Computed values

formula & space group & theory & bulk modulus K [GPa] \\
\hline
Zr2N2O & I4/mmm, tetragonal & SevenNet-l3i5 (machine-learned potential) & 142 \\
NbIn3 & I4/mmm, tetragonal & PET-OMat-S (machine-learned potential) & 88 \\